DFT results

With HSE06 on r2SCAN+rVV10 geometries, we obtain for a bilayer of GaSe-type Ga2SSe (S-Ga-Ga-Se from the bottom) on HfS2 in AbC BccB stacking (sites lettered from the bottom, anions in capitals, strained to a common lattice) (remark: not checked against measurements) a computed band gap of 1.68 eV. With r²SCAN, we obtain for a metal with a share of the trapped electrons at an O vacancy holding one H (charge -1; with two electrons trapped on metals) in amorphous mixed oxide of indium, gallium and zinc in the atomic proportions 2:1:1 (remark: such values missed their lab check, which had only other elements; a learned potential made the glass; most sites may ionize in a larger cell; some sites aren't minima in HSE06; some sites include a lasting rearrangement of the glass; most sites are probably less stable than at charge +1) a mean magnitude of the nuclear quadrupole coupling constant C_Q of ¹¹⁵In over the 3 sites bonded to 4 O and 1 H of 232 MHz and a 5-site mean of the magnitude of C_Q = eQV_zz/h for In-115 bound to 5 O of 229 MHz. With LAK on r2SCAN geometries, we obtain for an H atom (neighbours Ga at 1.57 Å (which has 3 O); nearest O at 2.44 and 2.50 Å) at interstitial H (charge -1; as H on metal; nearest metals Ga at 1.6 Å, Ga at 2.3 Å, Ga at 2.4 Å, Ga at 2.9 Å and In at 3.2 Å) in amorphous In-Ga mixed oxide with a molar In-to-Ga ratio of 1:5 (remark: such values missed their lab check, which had only other elements; a learned potential made the glass; usually not the lowest form at this charge) a C_Q(²H) of 0.084 MHz and an EFG asymmetry parameter η of 0.09. Calculations on a complex of a silicon dopant on a hafnium site and a carbon dopant on an oxygen site in m-HfO₂ (on the O site with 3 Hf neighbours at a mean 2.08 Å, net spin 1 μB at charge +3 and 0 μB at charge +2) with DD-r2SCAN (remark: it has rearranged away from the named sites; the host also self-traps holes; such values missed their lab check) yield a vertical luminescence energy for valence-band hole capture, initial defect charge +2 of 1.65 eV and an optical ionization energy (vertical) for hole detrapping from charge +3 of 4.62 eV. Calculations on gaseous Os2(C5Me5)2H4 (from the crystal with space group P2/c, 2 formula units per primitive cell) with rev-vdW-DF2 yield an electric dipole moment of 1.84 D, an average length of the Os–C bonds of 2.210 angstrom and a mean Os–Os distance across the bridging ligands of 2.446 angstrom. Calculations on oxygen replacing carbon at the Frank partial dislocation bordering an inserted extra plane in C (space group Fd-3m, no. 227) (Burgers vector 1/3⟨111⟩, line along ⟨110⟩, fault plane (111), core structure: 5/7 ring, with every atom fourfold, one defect per 10.1 Å of line) with HSE06 on r2SCAN geometries (remark: not checked against measurements) yield a thermodynamically stable defect charge state at the core, midgap Fermi level of 0.00 e, a lowest-formation-energy charge state in the bulk crystal, E_F at midgap of 0.00 e, an ε(+1/0) − E_VBM,bulk at the core of 1.53 eV, an ε(0/-1) − E_VBM,bulk at the core of 3.20 eV, a Fermi level above the bulk VBM at which the defect in the bulk changes between charge states +2 and +1 of 0.30 eV and a Fermi level above the bulk VBM at which the defect in the bulk changes between charge states +1 and 0 of 2.06 eV. Calculations on the reaction Ni(dmap)2* → Ni(CH3N(CH3)CH2C(CH3)O)(dmap)* + H* on Ni/Si-terminated NiSi(111) precovered with 2.6 N(CH3)2 per nm² (1.54 nm² cell, dmap: 1-dimethylamino-2-propoxide) with optB88-vdW//rev-vdW-DF2 (remark: the same calculation in rev-vdW-DF2 missed its lab check on clean surfaces' barriers; the layer rearranges into a higher form than its reference, and a lower one may exist; a lower path, on which other bonds change too, may exist; the clean surface was searched harder than the layer) yield an E_TS(covered) − E_TS(clean), both relative to the gas phase of 2.15 eV. With r²SCAN, we obtain for Fe on B's site in BN (space group F-43m) (charge +1, atom: N with 3 B at 1.56 Å and 1 Fe at 1.74 Å, 1.7 Å from the defect) a ground-state Bader charge of N of -1.82 e and a shift in the QTAIM atomic charge of N from its value in the defect-free crystal of 0.37 e. With HSE, we obtain for a complex of a silicon dopant on an indium site and a nitrogen dopant on an oxygen site in bixbyite In₂O₃ (space group Ia-3, no. 206) (in its lowest form at each charge) (remark: an unsure charge correction; not checked against measurements) a d(E_T − E_V)/dp, +4/+3 level of -63 meV/GPa and a pressure derivative of the (+4/+3) level depth below the conduction-band minimum of 100 meV/GPa. Calculations on one Re atom on a substrate-free 1H-NbS₂ single layer with an isolated S vacancy in the upper atomic plane of S (where it lands from above) with rev-vdW-DF2 (remark: the same calculation in r2SCAN+rVV10 missed its lab check) yield an out-of-plane position relative to the sheet centre plane of 1.72 angstrom. With BEEF-vdW on rev-vdW-DF2 geometries, we obtain for an ordered monolayer of the carboxylic acid C5H10O2 (R-COOH → RCOO* + ½ H2, R = butyl) on clean copper (110) surface (4.46 molecules per nm², 2 per cell) (remark: not checked against measurements) a substrate work function before coating of 4.65 eV. With LAK with a full core hole on r2SCAN geometries, we obtain for an O atom (neighbours Ga at 1.80 Å (which has 3 O), Ga at 1.95 Å (5 O), Zn at 1.95 Å (4 O); 2.7 Å from the defect) at an O vacancy (charge +2; the missing O was bonded to 1 In, 1 Ga and 1 Zn; nearest metals Ga at 2.4 Å, Zn at 2.6 Å, In at 2.6 Å, Ga at 2.8 Å and Ga at 2.9 Å) in amorphous In-Ga-Zn oxide (In:Ga:Zn = 1:4:1) (1 eV broadening, energy scale calibrated to ZnO's measured peak) (remark: not checked against measurements; a learned potential made the glass) an O K-edge absorption intensity at the top of peak 1 of 5 (as a cross section) of 0.38 Mb, a peak absorption cross section at the oxygen K edge (2nd peak out of 5) of 0.92 Mb, a σ_peak (O K-edge XAS, peak 3 of 5) of 0.91 Mb, a σ_abs at the 4th of 5 O K-edge maxima of 0.65 Mb and a σ_abs at the 5th of 5 O K-edge maxima of 0.47 Mb. Calculations on dissociation of adsorbed cyclo[CH(SiCl₂)CHCHCHCH] into adsorbed Cp and adsorbed SiCl₂ on Si/Ti-terminated C54 TiSi₂(131), with axes a < b < c with r2SCAN+rVV10//rev-vdW-DF2 (remark: the same calculation in rev-vdW-DF2 missed its lab check) yield an activation barrier relative to the adsorbed reactant of 0.84 eV. Calculations on an O atom (bonded to 1 In and 2 Ga; 3.24 Å from the defect) at an O vacancy (charge 0; the missing O was bonded to 2 In and 2 Ga; nearest metals Ga at 1.8 Å, In at 1.9 Å, Ga at 2.4 Å, In at 2.6 Å and Ga at 3.4 Å) in amorphous InGaZnO₄ with a low mass density of 5.53 g cm⁻³ with r²SCAN (remark: not checked against measurements; a learned potential made the glass; with the core hole its sign may differ) yield an initial-state O 1s core-level shift (CLS) from the mean O binding energy in the defect-free film of -0.27 eV and an O 1s binding energy shift in the initial-state approximation, relative to the same atom without the defect of -0.27 eV. Calculations on the band of the antisymmetric C-H stretch of CH3 bonded to Si (4 modes per cell) at the reacting site after the step SiMe3* → SiMe2* + Me* (earlier: SiMe3(NMe2) dissociates at its bond to NMe2) on bare Al(111) (1.1 nm² cell) with r2SCAN+rVV10 (remark: the product may have lower forms) yield an average bond length for the stretching mode of 1.095 angstrom and a Cartesian interatomic force constant along the bond of 29.9 eV/Å². With ωB97M-V/SMD//B3LYP-D4, we obtain for F⁻ attack on the germanium model cluster Ge(GeH₃)(OH)₂-GeH₃ with Ge–Ge bond rupture in aqueous solution (2 further explicit waters, etchant at 1 mol/L, associative path) (remark: this method missed its lab check) an electronic energy of the product complex relative to the isolated reactants of -47.3 kJ mol⁻¹. With HSE06 ΔSCF on HSE06+D3(BJ) geometries, we obtain for an S atom (bonded to 3 Mo at 2.36 to 2.37 Å; 0.7 Å from the defect's centre; 1.7 Å into the monolayer MoS2 from the interface) at an S vacancy (charge -1; spin moment 1 μB; 1.5 Å into the monolayer MoS2 from the interface) in a stack of 1L MoS₂ covered by amorphous SiO₂ (remark: atoms' shifts narrowly missed their lab check; one small model of the interface; the mean of any spin-split line; includes a wider rearrangement of the stack; atoms move off their sites) a ΔE_B(S 2p) relative to the same atom in the defect-free system of -0.40 eV. Calculations on the exchange reaction RhCl₃(g) + SiH₂Cl₂(g) → RhHCl₂(g) + SiHCl₃(g) with ωB97X-D3(BJ) (remark: a ground state's spin is unsure) yield a ΔS of reaction at 1 bar and 298 K of 11.9 J/(mol K) and a zero-point energy difference (products minus reactants) of -3.4 kJ mol⁻¹. Calculations on N migration by the interstitial mechanism in WSi2 (space group I4/mmm) (at the highest saddle for diffusion in three dimensions, N next to 3 Si) with r²SCAN yield a lower N vibrational frequency ħω normal to the jump path in a rigid host lattice of 42 meV and an upper local-mode energy ħω_⊥ of nitrogen transverse to the path (frozen host) of 99 meV. Calculations on MgCp2 adsorbed on Ge(100)-(2×1), with one OH and one H on each dimer, and every OH on the same side of the row (coverage 0.78 per nm², intact) with RPBE-D3//r2SCAN+rVV10 (remark: not checked against measurements; partly dissociated, with a bond stretched by over 18%) yield an adsorbate binding energy E_b (more negative = stronger binding) of -0.90 eV. Calculations on an O atom (bonded to 2 In and 2 Ga; 2.63 Å from the defect) at an O vacancy with one H 2.1 Å away (charge -1; as H on metal; the missing O was bonded to 1 In and 2 Ga; the metals nearest to the vacant site are Ga at 1.6 Å, Ga at 1.6 Å, In at 2.3 Å, Ga at 3.5 Å and Ga at 3.8 Å) in amorphous In-Ga-Zn oxide (In:Ga:Zn = 2:3:1) with LAK on r2SCAN geometries (remark: such values missed their lab check; a learned potential made the glass; metals trap two of the electrons, and in HSE06 such forms are almost never as stable as charge +1; the sign means little, as η is near 1) yield a ¹⁷O quadrupolar coupling constant C_Q of 2.04 MHz. Calculations on one Zr adatom at the A step of Ag(111), the step with a square microfacet with transition-state theory on PBEsol with r2SCAN+rVV10's prefactor (remark: the same calculation in r2SCAN+rVV10 missed its lab check on barriers; the adatom is metastable, as it's lower once it enters or rearranges the surface; functionals disagree on its spin; the prefactor is assumed, and may be tenfold off; only a scale, as the barrier is under 3 kT) yield an exchange rate per path for step descent at 25 °C of 7e+11 s⁻¹, an exchange rate per path for step descent at 100 °C of 8.1e+11 s⁻¹, an exchange rate per path for step descent at 250 °C of 9.7e+11 s⁻¹ and an exchange rate per path for step descent at 400 °C of 1.1e+12 s⁻¹. Calculations on interstitial Zn in rutile GeO2 (space group P42/mnm) (in the lowest form on its migration path) with HSE (remark: not checked against measurements) yield an Ω_rel for q = +2 with E_F at the valence-band maximum of 17.4 Å^3 and a charge-state +2 relaxation volume, Fermi level pinned to the conduction band edge of 34.3 Å^3. With LDA, we obtain for polar orthorhombic (Pca21) Hf₀.₅Zr₀.₅O₂ with La on 6.25% of the cation sites and Cl on 3.12% of the anion sites (stress-free, one quasi-random Hf15Zr15La2O62Cl2 cell, uniform polarization reversal through the tetragonal structure) (remark: the same calculation in r2SCAN+rVV10 missed its lab check; the tetragonal structure is distorted; real films switch at far lower fields) an intrinsic coercive field from the maximum slope of the switching path, forward of 19.0 MV/cm and an intrinsic E_c from the steepest slope of the path (backward) of 15.0 MV/cm. Calculations on Ni at a (11-21)[1-100] STGB in hcp Ru (1.19 solute atoms per nm²) with GGA-PBEsol (remark: the same calculation in r2SCAN missed its lab check) yield a ΔE_seg of the lowest-energy segregation site vs. the most stable bulk Ru site (negative = favourable) of -0.42 eV. Calculations on Mg on Si's site next to interstitial F in 4H-SiC (space group P63mc) (on the hexagonal site of Si, net spin 0 μB at charge -1 and 1 μB at charge -2, in a metastable form at charge -1) with r²SCAN (remark: a lower electronic state was found; one charge is never the lowest (negative U); from an extrapolated curve; such values missed their lab check) yield a lattice relaxation energy in charge state -2, starting from the relaxed structure of charge state -1 of 5.90 eV. With r²SCAN, we obtain for an arsenic dopant on an oxygen site in HfZrO₄ (space group Cmmm, no. 65) (on the 4g site with 1 Hf + 2 Zr neighbours at a mean 2.10 Å) a shortest As–O bond length, q = +7 of 1.72 angstrom and an off-center displacement of As (charge state +7) of 1.89 angstrom. With r2SCAN+rVV10//rev-vdW-DF2, we obtain for the reaction CH3CH(CH3)OH* → CH3CH(CH3)O* + H* on Rh(111) precovered with 9.9 F per nm² (1.01 nm² cell) (remark: the same calculation in rev-vdW-DF2 missed its lab check on clean surfaces' barriers; the slab's lower magnetic state isn't used) an activation barrier relative to the adsorbed reactant of 1.90 eV and an E_TS(covered) − E_TS(clean), both relative to the gas phase of 0.22 eV. Calculations on aqueous-phase rupture of the Si–O linkage by the HF/H₃O⁺ pair in aluminum silicate modeled as the cluster Si(OH)₃-OAl(OH)₂(H₂O) (3 further explicit waters, etchant at 1 mol/L, its parts already together, associative path) with LC-ωPBE-D3(BJ)/SMD//B3LYP-D4 (remark: this method missed its lab check; includes the metal's uptake of water; the metal may hold too few waters; forms with a further bridge, which can be much lower, were left out) yield a G(product complex) − G(separated reactants) at 25 °C of -42.7 kJ mol⁻¹. Calculations on gaseous V(tBu)Cl3⁻ (triplet, rearranged, anion of: (tert-butyl)trichlorovanadium) with ωB97X-D3(BJ) yield a stockholder (Hirshfeld) charge on V of 0.26 e, a partial charge per Cl atom (Hirshfeld) of -0.32 e, an unpaired spin population on vanadium from Hirshfeld analysis of 1.88 and an unpaired spin population on each chlorine from Hirshfeld analysis of 0.05. With DD-PBE0 on HSE06 geometries, we obtain for a cobalt dopant on a lanthanum site in hexagonal La₂O₃ (charge +3, spin 5/2, about Cs symmetry, nucleus: Co with 4 O at 1.79 to 1.83 Å, part of the defect and with the most spin) (remark: transition-metal guests' couplings missed their lab check; a lower, rearranged state exists; the orbital term is left out, and may be large) an isotropic hyperfine coupling constant of ⁵⁹Co of -147 MHz and a b(⁵⁹Co) (defined by A_∥ = a + 2b) of -1.93 MHz. With r²SCAN, we obtain for an O atom (bonded to 3 In; 3.81 Å from the defect) at interstitial H (charge +1; as a hydroxyl; nearest metals Zn at 2.3 Å, In at 2.4 Å, In at 2.4 Å, In at 2.6 Å and In at 3.7 Å) in amorphous In-Zn oxide (In:Zn = 5:1) (remark: such values missed their lab check; a learned potential made the glass) a ¹⁷O quadrupolar coupling constant C_Q of 5.81 MHz and an EFG asymmetry parameter η of 0.55.